Computed values

Formula	Symmetry	Functional	Result	experimental value
LiI	Fm-3m	r2SCAN+D4	ε_s 17.0	static permittivity = 16.85
In3CuK2Se6	C2/c	HSEsol	length of lattice vector a 11.435 angstrom; cell length b 11.441 angstrom; c 21.293 angstrom; unit cell parameter beta 97.76 deg	-